Relaxed structures from a DFT study of C on O's site next to La on Hf's site in HfO2 (Pca21); on the O site with 4 Hf at a mean 2.18 Å

They can include metastable forms, forms that only their symmetry keeps from distorting, and reference structures, such as a clean host or a free molecule. Many lattices were held, and may come from another functional. Learned potentials proposed many of the starting structures, and made any amorphous part.

A supercell with the defect (1 C, 47 Hf, 1 La and 95 O atoms, net moment 1 μB), relaxed in HSE06:
144
Lattice="-5.2461 -10.0602 5.0588 -5.2461 5.0301 -10.1176 5.2461 -5.0301 -10.1176" pbc="T T T"
La 0.007 -1.127 -17.5
O -1.39 -4.806 -16.452
O -1.573 0.249 -16.254
O -0.796 -2.181 -15.543
Hf -2.445 -6.159 -15.201
Hf 0.185 -3.85 -15.118
Hf -2.534 -1.206 -15.084
O -3.84 -5.19 -13.93
O -1.211 -4.797 -13.903
O -3.901 -0.18 -13.883
O -1.315 0.118 -13.767
O -4.476 -7.831 -13.408
O -1.885 -7.09 -13.392
O -4.55 -2.862 -13.363
O 0.721 -2.901 -13.294
O -1.991 -2.157 -13.19
Hf -2.597 -8.863 -12.82
Hf -5.42 -6.209 -12.678
Hf -0.146 -6.167 -12.642
Hf -2.808 -3.883 -12.615
Hf 2.475 -3.866 -12.601
Hf -0.18 -1.225 -12.599
Hf -2.831 1.153 -12.61
O -1.329 -9.867 -11.426
O -3.996 -5.307 -11.373
O 1.23 -5.221 -11.364
O 3.858 -4.859 -11.379
O -1.388 -4.85 -11.37
O -4.023 -0.213 -11.374
O -1.404 0.193 -11.321
C -3.881 -9.407 -11.163
O -0.765 -7.231 -10.869
O -5.963 -7.128 -10.864
O -3.326 2.183 -10.874
O -3.373 -8.145 -10.774
O -3.333 -2.925 -10.781
O 1.932 -2.874 -10.804
O -5.942 -2.176 -10.816
O -0.683 -2.182 -10.778
Hf -2.385 -11.189 -10.07
Hf 0.201 -8.887 -10.128
Hf -2.419 -6.202 -10.09
Hf 2.828 -6.203 -10.066
Hf -5.082 -3.879 -10.108
Hf 0.196 -3.872 -10.091
Hf -2.443 -1.207 -10.112
Hf -5.071 1.151 -10.121
Hf -5.406 -8.731 -9.829
O -1.215 -9.866 -8.857
O -3.858 -5.25 -8.851
O -6.489 -4.852 -8.855
O -1.249 -4.886 -8.877
O 3.954 -4.717 -8.868
O -6.457 0.163 -8.867
O -3.885 -10.275 -8.802
O 1.375 -5.247 -8.828
O -3.828 -0.294 -8.849
O -1.224 0.179 -8.828
O -7.082 -7.304 -8.423
O -4.46 2.027 -8.414
O -1.915 -12.233 -8.311
O 0.671 -7.905 -8.308
O -1.938 -7.227 -8.323
O 3.286 -7.249 -8.35
O -4.571 -2.906 -8.269
O 0.696 -2.877 -8.292
O -7.159 -2.163 -8.292
O -1.909 -2.193 -8.295
O -4.538 -7.866 -8.168
Hf -0.166 -11.231 -7.574
Hf -2.813 -8.913 -7.558
Hf 2.441 -8.883 -7.604
Hf -5.431 -6.154 -7.556
Hf -0.181 -6.219 -7.567
Hf -2.807 -3.862 -7.591
Hf 2.441 -3.87 -7.562
Hf -8.055 -3.841 -7.581
Hf -5.404 -1.167 -7.585
Hf -0.174 -1.183 -7.578
Hf -2.794 1.154 -7.621
O -4.033 -10.267 -6.294
O 1.212 -10.249 -6.33
O -1.408 -9.883 -6.329
O -9.276 -5.209 -6.335
O -4.026 -5.215 -6.317
O 1.153 -5.208 -6.304
O -6.651 -4.831 -6.336
O -1.431 -4.841 -6.335
O -4.001 -0.135 -6.313
O -1.403 0.217 -6.301
O -3.449 2.39 -5.898
O -0.708 -12.229 -5.78
O 1.882 -7.889 -5.799
O -5.946 -7.196 -5.784
O -0.722 -7.204 -5.772
O -8.554 -2.829 -5.795
O -3.317 -2.84 -5.79
O 1.876 -2.814 -5.777
O -0.716 -2.152 -5.776
O -5.934 -2.138 -5.767
O -3.317 -7.915 -5.734
Hf -5.079 -8.9 -5.051
Hf 0.167 -8.888 -5.058
Hf -7.672 -6.221 -5.079
Hf -5.029 -3.819 -5.071
Hf -2.432 -1.157 -5.052
Hf 0.183 -13.898 -5.037
Hf -2.454 -11.236 -5.035
Hf -2.451 -6.205 -5.048
Hf 0.158 -3.841 -5.05
O -8.932 -5.1 -3.878
O -3.852 -10.258 -3.785
O -1.226 -9.866 -3.808
O -3.818 -5.205 -3.792
O -6.372 -4.852 -3.835
O -1.226 -4.839 -3.8
O -3.82 -0.18 -3.782
O -1.21 0.194 -3.784
O -7.152 -7.181 -3.257
O -4.539 -2.844 -3.253
O -1.911 -2.171 -3.261
O -1.933 -12.2 -3.212
O -4.542 -7.902 -3.24
O -1.923 -7.195 -3.235
O 0.717 -2.849 -3.241
Hf -2.801 -8.887 -2.532
Hf -5.385 -6.212 -2.524
Hf -0.193 -6.208 -2.52
Hf -2.788 -3.85 -2.522
Hf -0.174 -1.171 -2.512
O -4.032 -10.235 -1.271
O -1.395 -9.832 -1.276
O -4.001 -5.229 -1.266
O -1.412 -4.856 -1.276
O -3.332 -7.893 -0.713
O -5.958 -7.197 -0.704
O -3.351 -2.843 -0.731
O -0.709 -2.192 -0.73
Hf -2.474 -11.196 -0.027
Hf -5.072 -8.885 0.008
Hf -2.439 -6.211 0.008
O -3.839 -10.25 1.263
O -3.844 -5.223 1.253
O -4.544 -7.885 1.812
